DFT results

r2SCAN gives Ga4S5Se3 (P1, triclinic) (-1.2% (001) biaxial strain) a ΔE vs. the undeformed cell of 1.186 meV/atom and an average in-plane normal stress (+ tensile, − compressive) of -0.642 GPa. Tersoff (force field) gives OZn (shear strain of +4.5% between the [1-100] and [11-20] directions) a ΔE vs. the undeformed cell of 3.267 meV/atom and a shearing stress (τ) of 1.787 GPa. PET-MAD-S 1.6+D3(BJ) (machine-learned potential) predicts that Ba2MgF6 (I4/mmm) (-0.75% biaxial strain in the (001) plane) has a ΔE vs. the undeformed cell of 0.707 meV/atom and an average in-plane normal stress (+ tensile, − compressive) of -1.064 GPa. LDA predicts that Ba2InO6P (Fm-3m, cubic) (+2.25% (001) biaxial strain) has a ΔE vs. the undeformed cell of 11.32 meV/atom and an average in-plane normal stress (+ tensile, − compressive) of 6.382 GPa.